Simulation summary

Hf solute atom at the Σ3 (111) symmetric tilt grain boundary about [1-10] in fcc Cu, solute coverage of one atom per 0.66 nm² by PBEsol (remark: the same calculation in r2SCAN missed its lab check) -> E_seg,min (from a bulk Cu substitutional site, negative if bound) 0.05 eV